Relaxed structures from a DFT study of Si substituting for Hf at the (110) twin boundary in monoclinic HfO2

They can include metastable forms and reference structures, such as a clean host or a free molecule. Learned potentials proposed many of the starting structures, and made any amorphous part.

A slab (108 Hf and 216 O atoms), relaxed in r2SCAN:
324
Lattice="9.7484 7.2311 0 -6.1364 7.2311 0 0 0 44.69" pbc="T T F"
O -2.38 5.534 6.324
O 7.924 5.89 6.482
O 2.348 6.033 6.539
Hf -2.638 7.392 7.142
Hf 7.125 7.68 7.141
O 1.25 2.908 7.223
Hf 1.665 7.861 7.178
Hf -2.473 3.869 7.344
Hf 2.661 4.217 7.337
O -4.571 6.982 7.256
O 5.893 9.543 7.319
O 3.062 9.564 7.318
O 0.548 9.736 7.324
O -1.309 2.183 7.357
O 5.407 6.76 7.364
O -0.23 7.067 7.449
O -2.225 9.484 7.37
Hf 1.901 11.353 7.369
O 3.366 11.892 8.71
O -1.142 4.53 8.812
O 4.121 4.568 8.83
O 5.948 11.658 8.783
Hf 0.126 2.752 8.89
O 1.496 4.676 8.937
Hf -0.81 9.984 8.938
Hf 4.504 9.967 8.867
O 0.636 11.758 8.869
O -2.847 6.995 9.025
O 7.302 7.285 9.015
O 1.886 7.394 9.014
Hf -4.979 6.295 9.065
Hf 5.393 6.244 9.272
Hf 0.044 6.26 9.338
O 0.236 0.806 9.536
O 4.544 8.077 9.614
O -0.617 8.154 9.825
O -1.701 2.499 10.208
O -2.625 9.718 10.19
O 2.724 9.81 10.189
Hf -2.597 4.296 10.605
Hf 2.701 4.338 10.643
Hf 1.854 11.598 10.661
Hf 2.783 7.835 10.837
Hf 8.128 7.785 10.832
O 5.385 10.4 10.849
O 0.929 3.184 10.866
Hf -2.45 7.81 10.888
O 0.032 10.492 10.905
O -1.262 5.964 11.037
O 3.978 6.024 10.992
O -3.944 6.108 11.009
O 3.147 13.233 11.004
O 1.365 6.121 11.11
O 6.64 6.101 11.083
O 6.795 8.247 12.432
O -0.311 1.059 12.473
O -3.808 8.24 12.451
O -1.171 8.286 12.53
O 1.484 8.284 12.455
O 4.123 8.302 12.482
O -2.564 3.896 12.585
O 2.735 3.885 12.61
O 1.879 11.128 12.612
Hf -5.231 6.504 12.656
Hf 0.076 6.515 12.729
Hf 5.352 6.526 12.706
Hf 5.41 9.965 12.844
Hf 0.955 2.728 12.86
Hf 0.101 9.979 12.87
O 0.087 4.534 13.238
O 5.367 4.555 13.248
O 4.527 11.764 13.203
O -1.708 6.254 13.911
O 3.58 6.27 13.904
O 2.75 13.492 13.894
Hf -2.611 8.066 14.242
Hf 2.693 8.085 14.235
Hf 7.993 8.066 14.22
Hf -1.691 4.268 14.416
Hf 3.603 4.28 14.43
Hf 2.769 11.511 14.427
O -4.354 6.865 14.497
O 0.951 6.886 14.521
O 6.237 6.889 14.506
O -0.477 2.49 14.612
O -1.323 9.736 14.628
O 3.98 9.733 14.618
O 2.172 2.559 14.674
O 1.335 9.8 14.681
O 6.628 9.794 14.658
O -2.973 4.715 16.06
O 2.32 4.723 16.068
O -0.331 4.764 16.114
O 4.964 4.769 16.121
O 1.481 11.959 16.065
O 4.124 11.994 16.11
O -2.611 7.642 16.235
O 2.688 7.649 16.236
O 7.983 7.645 16.225
Hf 0.891 2.997 16.309
Hf 0.05 10.23 16.311
Hf 5.35 10.227 16.303
Hf -4.353 6.432 16.5
Hf 0.946 6.433 16.519
Hf 6.242 6.436 16.51
O 0.876 0.997 16.8
O 0.033 8.23 16.806
O 5.332 8.231 16.803
O -0.819 2.748 17.582
O -1.661 9.981 17.589
O 3.64 9.984 17.585
Hf -1.758 4.535 17.859
Hf 3.538 4.536 17.866
Hf 2.697 11.766 17.863
Hf -1.698 7.975 18.033
Hf 3.599 7.978 18.032
Hf 8.891 7.974 18.026
O 1.837 3.286 18.089
O 0.998 10.518 18.09
O 6.293 10.516 18.088
O -0.494 6.206 18.247
O 4.801 6.21 18.247
O 3.959 13.437 18.241
O -3.141 6.256 18.278
O 2.156 6.259 18.284
O 7.449 6.261 18.279
O 0.512 1.174 19.739
O -2.958 8.39 19.701
O -0.329 8.406 19.742
O 2.337 8.392 19.702
O 4.967 8.407 19.743
O 7.632 8.39 19.7
O -1.83 4.202 19.883
O 3.463 4.203 19.886
Hf -4.408 6.672 19.925
Hf 0.887 6.674 19.931
Hf 6.182 6.674 19.928
O 2.622 11.435 19.885
Hf 1.76 2.911 20.089
Hf 0.919 10.143 20.09
Hf 6.215 10.143 20.087
O 0.785 4.664 20.316
O 6.079 4.665 20.315
O 5.237 11.895 20.314
O -0.692 6.481 21.465
O 4.603 6.482 21.465
Hf -1.78 8.206 21.501
Hf 3.517 8.207 21.501
Hf 8.811 8.205 21.498
O 3.762 13.712 21.463
Hf -0.822 4.405 21.72
Hf 4.473 4.406 21.721
O -3.372 6.854 21.662
O 1.924 6.854 21.665
O 7.219 6.854 21.663
Hf 3.632 11.637 21.721
O 0.333 2.64 21.826
O 2.969 2.703 21.802
O -0.508 9.872 21.827
O 2.128 9.935 21.802
O 4.787 9.872 21.827
O 7.423 9.935 21.801
O 0.783 4.763 23.186
O 6.078 4.763 23.187
O 5.237 11.994 23.186
Hf 1.827 3.078 23.462
O -1.822 4.479 23.537
O 3.472 4.479 23.538
Hf 0.986 10.309 23.462
Hf 6.281 10.309 23.461
O 2.631 11.71 23.538
Hf -3.896 6.697 23.622
Hf 1.399 6.697 23.624
Hf 6.694 6.697 23.623
O -2.255 8.104 23.555
O 3.039 8.105 23.557
O 8.334 8.104 23.555
O 1.193 1.149 23.9
O 0.351 8.38 23.9
O 5.646 8.38 23.9
O -2.753 6.315 25.282
O -0.094 6.253 25.259
O 2.542 6.315 25.283
O 5.201 6.253 25.259
O 7.837 6.315 25.282
O 4.36 13.484 25.258
Hf -0.409 0.787 25.371
O 2.335 3.239 25.425
Hf -1.25 8.018 25.372
Hf 4.045 8.018 25.372
O 1.493 10.47 25.425
O 6.788 10.47 25.424
O -0.282 2.86 25.635
Hf -1.364 4.587 25.595
Hf 3.931 4.587 25.595
O -1.124 10.091 25.635
O 4.171 10.091 25.636
Hf 3.09 11.818 25.595
O 1.199 1.044 26.773
O 0.358 8.275 26.773
O 5.653 8.275 26.773
Hf -3.961 6.521 26.994
Hf 1.334 6.521 26.994
Hf 6.629 6.521 26.994
Hf 1.297 3.054 27.158
O -2.259 7.813 27.205
O 3.036 7.813 27.206
O 8.331 7.813 27.205
Hf 0.455 10.286 27.159
Hf 5.75 10.286 27.158
O 0.083 4.788 27.348
O 5.378 4.788 27.348
O 4.536 12.019 27.348
O -2.548 4.767 27.391
O 2.747 4.767 27.392
O 1.906 11.999 27.392
O -0.084 2.587 28.841
O 2.565 2.632 28.812
O -0.926 9.818 28.841
O 4.369 9.818 28.841
O 1.724 9.864 28.812
O 7.019 9.864 28.812
O -3.881 6.89 28.994
O 1.414 6.89 28.994
O 6.709 6.89 28.994
Hf -1.292 4.349 29.068
Hf 4.003 4.349 29.068
Hf 3.162 11.58 29.068
Hf -2.187 8.147 29.233
Hf 3.108 8.147 29.233
Hf 8.403 8.147 29.233
O -1.241 6.362 29.488
O 4.054 6.362 29.488
O 3.213 13.593 29.488
O 0.437 4.602 30.295
O 5.732 4.602 30.295
O 4.891 11.834 30.295
Hf 1.358 2.809 30.572
Hf 0.516 10.04 30.572
Hf 5.811 10.04 30.572
Hf -4.843 6.611 30.756
Hf 0.452 6.611 30.756
Hf 5.747 6.611 30.756
O -2.206 4.034 30.863
O 3.088 4.034 30.863
O 2.247 11.265 30.863
O 0.08 1.144 30.97
O -3.411 8.316 31.029
O 1.884 8.316 31.029
O 7.179 8.316 31.029
O -0.762 8.375 30.97
O 4.533 8.375 30.97
O -0.918 6.114 32.447
O 4.377 6.114 32.447
O -3.56 6.15 32.418
O 1.735 6.15 32.418
O 7.03 6.15 32.418
O 3.536 13.345 32.447
O 1.372 3.231 32.582
O 0.531 10.462 32.582
O 5.825 10.462 32.582
Hf -2.148 7.871 32.702
Hf 3.147 7.871 32.702
Hf 8.442 7.871 32.702
Hf -2.188 4.446 32.891
Hf 3.107 4.446 32.891
Hf 2.266 11.677 32.891
O -1.28 2.646 33.133
O -2.122 9.877 33.133
O 3.173 9.877 33.133
O 0.413 0.889 33.928
O -0.428 8.12 33.928
O 4.867 8.12 33.928
Hf -4.774 6.328 34.141
Hf 0.521 6.329 34.141
Hf 5.816 6.328 34.141
Hf 0.43 2.919 34.332
Hf -0.412 10.151 34.332
Hf 4.883 10.151 34.332
O -3.074 7.577 34.489
O 2.221 7.577 34.489
O 7.516 7.577 34.489
O -0.754 4.68 34.569
O 4.54 4.68 34.569
O 3.699 11.911 34.569
O -3.41 4.59 34.665
O 1.885 4.59 34.665
O 1.043 11.821 34.665
O 1.667 2.392 35.986
O 0.826 9.623 35.986
O 6.121 9.623 35.986
O -0.959 2.491 36.103
O -1.801 9.722 36.103
O 3.494 9.722 36.103
O -4.718 6.63 36.174
O 0.576 6.63 36.174
O 5.871 6.63 36.174
Hf -2.22 4.166 36.419
Hf 3.075 4.166 36.42
Hf 2.233 11.397 36.42
Hf -3.074 8.001 36.577
Hf 2.221 8.001 36.577
Hf 7.516 8.001 36.577
O -2.091 6.196 36.69
O 3.203 6.196 36.69
O 2.362 13.428 36.69
Hf 0.51 2.593 37.681
Hf -0.332 9.825 37.681
Hf 4.963 9.825 37.681
O -0.555 4.436 37.845
O 4.74 4.436 37.845
Hf -0.438 6.507 37.805
Hf 4.857 6.507 37.805
O 3.899 11.668 37.845
Hf 4.016 13.738 37.805
O 2.039 3.829 38.044
O 1.197 11.06 38.044
O 6.492 11.06 38.044
O -0.771 0.955 38.125
O -1.613 8.186 38.125
O 3.682 8.187 38.125
O -4.399 8.092 38.187
O 0.896 8.092 38.187
O 6.191 8.092 38.187

A slab (107 Hf, 216 O and 1 Si atoms), relaxed in r2SCAN:
324
Lattice="9.7484 7.2311 0 -6.1364 7.2311 0 0 0 44.69" pbc="T T F"
O -2.715 5.872 6.503
O 2.579 5.872 6.503
O 7.874 5.872 6.503
Hf -3.417 7.716 7.153
Hf 1.878 7.716 7.153
Hf 7.173 7.716 7.153
O -1.291 2.352 7.311
O -2.132 9.583 7.311
O 3.163 9.583 7.311
O 1.497 2.412 7.373
Hf -2.54 4.078 7.363
Hf 2.755 4.078 7.363
O -5.162 6.877 7.374
O 0.132 6.877 7.374
O 5.427 6.876 7.374
O 0.655 9.643 7.373
O 5.95 9.643 7.373
Hf 1.913 11.309 7.363
O 1.451 4.514 8.84
O -1.175 4.587 8.811
O 4.12 4.588 8.811
O 0.609 11.746 8.84
O 5.904 11.746 8.84
O 3.279 11.819 8.811
Hf 0.072 2.727 8.886
Hf -0.769 9.959 8.886
Hf 4.526 9.959 8.886
O -3.243 7.28 9.013
O 2.051 7.28 9.013
O 7.346 7.28 9.013
Hf -5.18 6.25 9.262
Hf 0.115 6.25 9.262
Hf 5.409 6.25 9.262
O 0.163 0.856 9.672
O -0.679 8.088 9.672
O 4.616 8.088 9.672
O -1.737 2.519 10.204
O -2.578 9.75 10.204
O 2.717 9.75 10.204
Hf -2.61 4.319 10.636
Hf 2.685 4.319 10.636
Hf 1.844 11.55 10.636
O 0.91 3.197 10.881
Hf -2.483 7.809 10.854
Hf 2.812 7.809 10.854
Hf 8.106 7.809 10.854
O 0.069 10.429 10.881
O 5.364 10.429 10.881
O -1.299 5.997 10.996
O 3.995 5.997 10.996
O 3.154 13.228 10.996
O -3.941 6.09 11.075
O 1.354 6.09 11.076
O 6.648 6.09 11.076
O -3.811 8.249 12.449
O 1.484 8.249 12.449
O 6.779 8.249 12.449
O -0.327 1.057 12.501
O -1.168 8.288 12.502
O 4.126 8.288 12.502
O -2.563 3.884 12.603
O 2.732 3.884 12.603
O 1.89 11.115 12.603
Hf -5.234 6.509 12.703
Hf 0.061 6.509 12.703
Hf 5.356 6.509 12.703
Hf 0.948 2.731 12.861
Hf 0.106 9.962 12.861
Hf 5.401 9.962 12.861
O 0.075 4.536 13.235
O 5.37 4.536 13.235
O 4.528 11.767 13.235
O -1.715 6.255 13.901
O 3.58 6.255 13.901
O 2.739 13.486 13.901
Hf -2.606 8.068 14.234
Hf 2.688 8.068 14.234
Hf 7.983 8.068 14.234
Hf -1.693 4.27 14.427
Hf 3.602 4.27 14.427
Hf 2.76 11.501 14.427
O -4.355 6.876 14.511
O 0.939 6.876 14.511
O 6.234 6.876 14.511
O -0.481 2.494 14.624
O -1.323 9.726 14.624
O 3.972 9.726 14.624
O 2.171 2.558 14.674
O 1.33 9.79 14.674
O 6.625 9.79 14.674
O -2.978 4.718 16.066
O 2.317 4.718 16.066
O -0.335 4.762 16.118
O 4.96 4.762 16.118
O 1.475 11.949 16.066
O 4.118 11.993 16.118
O -2.61 7.638 16.233
O 2.685 7.638 16.233
O 7.98 7.638 16.233
Hf 0.888 2.993 16.311
Hf 0.047 10.225 16.311
Hf 5.342 10.225 16.311
Hf -4.354 6.43 16.513
Hf 0.941 6.43 16.513
Hf 6.236 6.43 16.513
O 0.874 0.995 16.807
O 0.033 8.226 16.807
O 5.327 8.226 16.807
O -0.824 2.746 17.585
O -1.665 9.977 17.585
O 3.63 9.977 17.586
Hf -1.762 4.532 17.864
Hf 3.533 4.532 17.865
Hf 2.692 11.763 17.865
Hf -1.702 7.973 18.032
Hf 3.593 7.973 18.033
Hf 8.888 7.973 18.033
O 1.832 3.286 18.093
O 0.99 10.517 18.093
O 6.285 10.517 18.093
O -0.498 6.204 18.248
O 4.797 6.204 18.248
O 3.955 13.435 18.248
O -3.144 6.256 18.283
O 2.151 6.256 18.284
O 7.446 6.256 18.283
O 0.508 1.175 19.743
O -2.963 8.391 19.702
O -0.334 8.407 19.743
O 2.332 8.39 19.703
O 4.961 8.406 19.743
O 7.627 8.39 19.703
O -1.833 4.197 19.886
O 3.462 4.197 19.887
Hf -4.413 6.672 19.93
Hf 0.882 6.672 19.931
Hf 6.177 6.672 19.931
O 2.62 11.428 19.887
Hf 1.756 2.91 20.093
Hf 0.915 10.141 20.093
Hf 6.21 10.141 20.092
O 0.783 4.664 20.321
O 6.077 4.664 20.321
O 5.236 11.895 20.32
O -0.703 6.478 21.456
O 4.592 6.478 21.458
Hf -1.783 8.206 21.5
Hf 3.511 8.205 21.502
Hf 8.806 8.206 21.501
O 3.752 13.71 21.459
Hf -0.827 4.405 21.722
Hf 4.468 4.405 21.724
O -3.38 6.858 21.666
O 1.914 6.859 21.668
O 7.209 6.859 21.668
Hf 3.627 11.636 21.723
O 0.328 2.64 21.831
O 2.963 2.704 21.808
O -0.513 9.871 21.832
O 2.122 9.934 21.808
O 4.781 9.871 21.831
O 7.417 9.934 21.807
O 0.774 4.765 23.193
O 6.069 4.765 23.192
O 5.228 11.996 23.192
Hf 1.822 3.082 23.468
O -1.832 4.488 23.537
O 3.462 4.49 23.539
Hf 0.979 10.312 23.467
Hf 6.274 10.311 23.467
O 2.62 11.72 23.537
Hf -3.893 6.697 23.626
Hf 1.405 6.694 23.631
Hf 6.697 6.696 23.629
O -2.249 8.1 23.555
O 3.047 8.097 23.558
O 8.341 8.1 23.557
O 1.199 1.15 23.904
O 0.359 8.379 23.904
O 5.652 8.379 23.905
O -2.749 6.319 25.286
O -0.09 6.258 25.265
O 2.546 6.318 25.293
O 5.204 6.257 25.265
O 7.84 6.318 25.29
O 4.362 13.49 25.262
Hf -0.406 0.792 25.374
O 2.347 3.235 25.428
Hf -1.245 8.022 25.37
Hf 4.047 8.021 25.377
O 1.504 10.465 25.427
O 6.8 10.466 25.426
O -0.269 2.868 25.627
Hf -1.358 4.591 25.591
Hf 3.936 4.59 25.598
O -1.11 10.098 25.625
O 4.183 10.097 25.625
Hf 3.094 11.821 25.591
O 1.199 1.048 26.782
O 0.356 8.278 26.784
O 5.652 8.278 26.78
Hf -3.957 6.527 26.993
Hf 1.34 6.529 27.005
Hf 6.632 6.526 27
Hf 1.305 3.06 27.161
O -2.26 7.827 27.201
O 3.035 7.824 27.211
O 8.329 7.826 27.205
Hf 0.461 10.29 27.159
Hf 5.758 10.289 27.156
O 4.545 12.022 27.346
O -2.539 4.775 27.387
O 0.092 4.792 27.352
O 2.755 4.77 27.394
O 5.385 4.79 27.351
O 1.913 12 27.389
O -0.077 2.599 28.844
O 2.569 2.643 28.821
O -0.921 9.827 28.845
O 4.372 9.825 28.84
O 1.726 9.867 28.816
O 7.025 9.871 28.807
O -3.864 6.888 28.993
O 1.426 6.884 29.008
O 6.722 6.886 29.001
Hf -1.284 4.359 29.063
Hf 4.005 4.357 29.08
Hf 3.169 11.588 29.062
Hf -2.177 8.152 29.227
Hf 3.112 8.152 29.245
Hf 8.411 8.156 29.233
O -1.225 6.374 29.488
O 4.067 6.371 29.48
O 3.228 13.605 29.475
O 0.427 4.607 30.325
O 5.725 4.606 30.315
O 4.886 11.839 30.303
Hf 1.369 2.824 30.579
Hf 0.52 10.049 30.572
Hf 5.811 10.043 30.564
Hf -4.837 6.621 30.748
O -2.213 4.056 30.848
Hf 0.458 6.618 30.776
Hf 5.745 6.624 30.76
O 3.076 4.07 30.871
O 2.241 11.286 30.85
O 0.092 1.154 30.971
O -3.4 8.329 31.018
O 1.888 8.315 31.04
O 7.184 8.332 31.019
O -0.751 8.385 30.974
O 4.535 8.38 30.973
O -3.556 6.166 32.413
O 7.028 6.17 32.413
O 3.538 13.369 32.44
O -0.915 6.148 32.468
O 4.369 6.129 32.464
O 1.716 6.165 32.464
O 1.411 3.212 32.602
O 0.558 10.447 32.589
O 5.847 10.443 32.57
Hf -2.138 7.899 32.684
Hf 3.128 7.878 32.742
Hf 8.437 7.89 32.702
Hf -2.168 4.457 32.865
Hf 3.115 4.464 32.922
Hf 2.278 11.693 32.87
O -1.251 2.666 33.114
O -2.082 9.911 33.11
O 3.184 9.892 33.124
O 0.363 0.887 33.984
O -0.47 8.129 34
O 4.84 8.124 33.959
Hf -4.776 6.353 34.123
Hf 5.825 6.349 34.153
Hf 0.536 6.367 34.207
Hf 0.457 2.934 34.333
Hf -0.395 10.179 34.333
Hf 4.894 10.152 34.317
O -3.157 7.703 34.419
O -0.714 4.664 34.541
O 2.189 7.608 34.524
O 7.483 7.639 34.468
O 3.718 11.918 34.548
O -3.407 4.588 34.611
O 4.561 4.684 34.595
O 1.067 11.874 34.618
O 1.9 4.617 34.698
O 1.692 2.402 35.994
O 6.151 9.636 35.969
O 0.873 9.701 35.954
O 3.525 9.754 36.13
O -0.93 2.541 36.179
O -2.006 6.219 36.248
O -4.602 6.583 36.171
O 5.948 6.613 36.189
O -1.795 9.744 36.207
Hf -2.242 4.164 36.336
O 0.585 6.715 36.332
Hf 2.266 11.466 36.347
Hf 3.084 4.22 36.511
Hf -3.008 8.013 36.484
Hf 7.562 8.01 36.578
O 2.513 13.501 36.556
O 3.262 6.242 36.705
Hf 2.248 8.064 36.695
Si -0.708 6.385 37.269
Hf 0.588 2.55 37.688
O -0.635 4.808 37.707
Hf 4.994 9.847 37.677
Hf -0.197 9.902 37.691
Hf 4.928 6.499 37.827
Hf 4.083 13.723 37.781
O -1.309 7.78 37.917
O 1.047 11.449 37.863
O 3.868 11.68 37.866
O -3.27 3.936 37.978
O 4.634 4.459 37.958
O 1.946 3.892 38.077
O -4.293 8.139 38.128
O -0.693 0.922 38.15
O 6.279 8.135 38.17
O 3.799 8.188 38.159
O 1.171 8.624 38.258

A slab (107 Hf, 216 O and 1 Si atoms), relaxed in r2SCAN:
324
Lattice="9.7484 7.2311 0 -6.1364 7.2311 0 0 0 44.69" pbc="T T F"
O -2.699 5.949 6.506
O 7.597 6.032 6.537
O 2.855 5.04 6.594
O 1.362 2.456 7.091
Hf -3.546 7.727 7.111
O 0.813 6.856 7.192
Hf 2.781 7.159 7.176
Hf 6.928 7.867 7.182
O 0.322 10.155 7.23
O -1.432 2.315 7.334
O -5.229 6.831 7.327
O 5.818 9.75 7.285
Hf 1.744 11.447 7.32
Si 2.518 3.67 7.37
Hf -2.56 4.143 7.355
O 5.02 7.012 7.445
O 3.058 9.272 7.401
O -2.424 9.734 7.505
O 1.63 4.234 8.721
O -1.038 4.665 8.656
O 3.285 11.773 8.745
O -3.807 4.557 8.845
Hf 0.021 2.744 8.876
Hf 4.435 9.94 8.884
Hf -0.805 10.092 8.912
O 0.675 11.928 8.943
Hf 0.31 6.327 9.015
O -3.366 7.366 8.989
O 7.16 7.421 9.015
O 4.221 4.602 9.069
O 2.44 6.932 9.052
Hf -5.224 6.239 9.255
Hf 5.334 6.259 9.415
O -0.666 8.03 9.41
O 0.067 0.847 9.587
O 4.646 8.153 9.823
O -1.728 2.599 10.183
O 2.66 9.719 10.182
O -2.528 9.726 10.304
Hf 2.727 4.317 10.586
Hf 1.858 11.544 10.642
Hf -2.635 4.365 10.668
O 0.908 3.188 10.833
Hf -2.487 7.782 10.817
Hf 8.063 7.838 10.837
Hf 2.819 7.809 10.903
O 0.095 10.404 10.865
O 5.31 10.493 10.887
O 3.12 13.25 10.946
O -1.347 6.004 10.992
O -3.99 6.11 11.047
O 1.302 6.1 10.979
O 3.997 6.031 11.133
O 6.65 6.124 11.129
O -3.815 8.238 12.427
O -0.345 1.073 12.463
O 1.465 8.232 12.452
O -1.167 8.284 12.462
O 4.097 8.311 12.545
O 6.761 8.295 12.451
O -2.605 3.91 12.612
O 2.706 3.916 12.592
Hf 0.038 6.5 12.646
O 1.878 11.115 12.61
Hf -5.255 6.534 12.702
Hf 0.946 2.751 12.822
Hf 5.349 6.531 12.752
Hf 0.09 9.962 12.86
Hf 5.369 9.989 12.863
O 0.042 4.532 13.195
O 5.365 4.54 13.238
O 4.499 11.794 13.233
O -1.725 6.261 13.89
O 2.717 13.509 13.887
O 3.584 6.27 13.95
Hf -2.617 8.069 14.214
Hf 2.661 8.074 14.249
Hf 7.971 8.093 14.236
Hf -1.705 4.282 14.429
Hf 3.583 4.272 14.412
Hf 2.74 11.518 14.431
O -4.374 6.888 14.501
O 0.923 6.861 14.491
O 6.235 6.9 14.534
O -0.492 2.504 14.61
O -1.339 9.724 14.605
O 3.948 9.751 14.636
O 2.155 2.563 14.654
O 1.306 9.796 14.671
O 6.608 9.807 14.677
O -2.993 4.731 16.065
O 2.301 4.719 16.059
O -0.35 4.766 16.105
O 4.948 4.768 16.12
O 1.46 11.96 16.067
O 4.103 12.009 16.118
O -2.626 7.647 16.22
O 2.655 7.658 16.241
O 7.97 7.653 16.236
Hf 0.879 2.999 16.298
Hf 0.028 10.233 16.31
Hf 5.324 10.236 16.311
Hf -4.367 6.441 16.509
Hf 0.922 6.436 16.497
Hf 6.223 6.439 16.526
O 0.862 1.005 16.803
O 0.01 8.231 16.795
O 5.308 8.236 16.807
O -0.834 2.757 17.58
O -1.684 9.982 17.578
O 3.616 9.989 17.59
Hf -1.775 4.538 17.862
Hf 3.516 4.54 17.857
Hf 2.678 11.774 17.866
Hf -1.719 7.978 18.023
Hf 3.577 7.981 18.034
Hf 8.876 7.985 18.033
O 1.817 3.292 18.087
O 0.975 10.524 18.089
O 6.272 10.525 18.092
O -0.514 6.21 18.238
O 4.781 6.214 18.248
O 3.942 13.446 18.247
O -3.159 6.266 18.278
O 2.134 6.261 18.277
O 7.433 6.266 18.286
O 0.495 1.185 19.741
O -2.977 8.397 19.698
O -0.349 8.413 19.735
O 2.317 8.398 19.7
O 4.946 8.415 19.743
O 7.613 8.4 19.702
O -1.847 4.206 19.884
O 3.449 4.204 19.881
Hf -4.427 6.682 19.927
Hf 0.867 6.679 19.923
Hf 6.161 6.681 19.933
O 2.605 11.437 19.885
Hf 1.744 2.919 20.087
Hf 0.9 10.148 20.09
Hf 6.196 10.15 20.091
O 0.769 4.671 20.316
O 6.064 4.672 20.318
O 5.222 11.904 20.317
O -0.717 6.486 21.452
O 4.577 6.486 21.455
Hf -1.797 8.213 21.495
Hf 3.497 8.214 21.499
Hf 8.794 8.215 21.5
O 3.737 13.718 21.455
Hf -0.84 4.414 21.72
Hf 4.454 4.412 21.718
O -3.395 6.868 21.664
O 1.898 6.869 21.663
O 7.195 6.868 21.667
Hf 3.613 11.645 21.721
O 0.316 2.649 21.829
O 2.951 2.712 21.804
O -0.526 9.878 21.827
O 2.109 9.943 21.805
O 4.768 9.88 21.83
O 7.404 9.944 21.806
O 0.763 4.774 23.188
O 6.057 4.773 23.188
O 5.216 12.006 23.189
Hf 1.809 3.09 23.463
O -1.844 4.497 23.536
O 3.451 4.496 23.535
Hf 0.967 10.321 23.465
Hf 6.262 10.321 23.465
O 2.609 11.728 23.536
Hf -3.903 6.705 23.626
Hf 1.391 6.704 23.625
Hf 6.686 6.704 23.628
O -2.26 8.107 23.553
O 3.034 8.107 23.554
O 8.329 8.107 23.555
O 1.187 1.157 23.901
O 0.346 8.389 23.901
O 5.64 8.388 23.902
O -2.761 6.327 25.287
O -0.102 6.265 25.261
O 2.534 6.326 25.286
O 5.193 6.265 25.261
O 7.829 6.326 25.288
O 4.351 13.496 25.261
Hf -0.416 0.799 25.372
O 2.331 3.246 25.424
Hf -1.258 8.03 25.37
Hf 4.037 8.03 25.371
O 1.49 10.477 25.425
O 6.785 10.477 25.426
O -0.285 2.874 25.627
Hf -1.372 4.598 25.593
Hf 3.923 4.598 25.592
O -1.126 10.105 25.625
O 4.169 10.105 25.625
Hf 3.082 11.829 25.593
O 1.19 1.056 26.776
O 0.348 8.287 26.776
O 5.643 8.287 26.776
Hf -3.969 6.534 26.996
Hf 1.326 6.534 26.996
Hf 6.621 6.534 26.997
Hf 1.291 3.067 27.158
O -2.268 7.83 27.205
O 3.026 7.83 27.205
O 8.321 7.83 27.205
Hf 0.45 10.298 27.158
Hf 5.745 10.298 27.158
O 0.077 4.799 27.347
O 5.372 4.799 27.347
O 4.531 12.03 27.347
O -2.553 4.779 27.39
O 2.742 4.779 27.39
O 1.901 12.01 27.39
O -0.091 2.601 28.841
O 2.558 2.647 28.813
O -0.932 9.832 28.841
O 4.363 9.832 28.841
O 1.717 9.878 28.813
O 7.012 9.878 28.813
O -3.884 6.901 28.995
O 1.411 6.901 28.995
O 6.706 6.901 28.996
Hf -1.298 4.364 29.068
Hf 3.997 4.364 29.068
Hf 3.156 11.595 29.068
Hf -2.193 8.161 29.233
Hf 3.102 8.161 29.233
Hf 8.397 8.161 29.233
O -1.244 6.377 29.485
O 4.051 6.377 29.485
O 3.209 13.608 29.485
O 0.43 4.617 30.297
O 5.725 4.617 30.297
O 4.883 11.848 30.297
Hf 1.352 2.824 30.572
Hf 0.51 10.056 30.573
Hf 5.805 10.055 30.573
Hf -4.849 6.626 30.757
Hf 0.445 6.626 30.757
Hf 5.74 6.626 30.757
O -2.214 4.051 30.863
O 3.081 4.051 30.862
O 2.24 11.282 30.863
O 0.074 1.159 30.97
O -3.417 8.331 31.029
O 1.878 8.331 31.029
O 7.173 8.331 31.029
O -0.767 8.39 30.97
O 4.527 8.389 30.97
O -0.924 6.13 32.447
O 4.37 6.13 32.447
O -3.566 6.166 32.418
O 1.729 6.166 32.418
O 7.024 6.166 32.418
O 3.529 13.361 32.447
O 1.367 3.246 32.583
O 0.526 10.477 32.583
O 5.82 10.477 32.583
Hf -2.154 7.888 32.702
Hf 3.141 7.888 32.702
Hf 8.436 7.888 32.702
Hf -2.194 4.462 32.891
Hf 3.101 4.462 32.891
Hf 2.259 11.694 32.891
O -1.286 2.662 33.132
O -2.127 9.894 33.132
O 3.168 9.894 33.132
O 0.406 0.905 33.929
O -0.435 8.137 33.929
O 4.86 8.137 33.929
Hf -4.78 6.345 34.142
Hf 0.515 6.345 34.141
Hf 5.81 6.345 34.142
Hf 0.423 2.936 34.332
Hf -0.418 10.167 34.332
Hf 4.877 10.167 34.332
O -3.081 7.594 34.489
O 2.214 7.594 34.489
O 7.509 7.594 34.489
O -0.76 4.696 34.569
O 4.534 4.696 34.569
O 3.693 11.927 34.569
O -3.416 4.607 34.665
O 1.878 4.606 34.665
O 1.037 11.838 34.665
O 1.661 2.409 35.987
O 0.819 9.64 35.987
O 6.114 9.64 35.987
O -0.966 2.508 36.103
O -1.807 9.739 36.103
O 3.488 9.739 36.103
O -4.724 6.646 36.174
O 0.571 6.646 36.174
O 5.866 6.646 36.174
Hf -2.227 4.183 36.42
Hf 3.068 4.183 36.419
Hf 2.227 11.414 36.42
Hf -3.08 8.019 36.577
Hf 2.215 8.019 36.577
Hf 7.51 8.019 36.577
O -2.097 6.214 36.689
O 3.198 6.214 36.689
O 2.357 13.445 36.689
Hf 0.503 2.611 37.681
Hf -0.338 9.842 37.681
Hf 4.957 9.842 37.681
O -0.562 4.454 37.846
O 4.733 4.454 37.845
Hf -0.444 6.524 37.805
Hf 4.851 6.524 37.805
O 3.892 11.685 37.845
Hf 4.009 13.755 37.805
O -3.263 3.847 38.044
O 2.032 3.847 38.044
O 1.19 11.078 38.044
O -0.777 0.973 38.125
O -1.619 8.204 38.125
O 3.676 8.204 38.125
O -4.405 8.11 38.186
O 0.89 8.11 38.187
O 6.184 8.11 38.187
